According to r2SCAN, Co₂PdNi₄(112̄0) surface in R3̄m, rhombohedral (6.3 Å thick) has a work function Φ of 4.4 eV.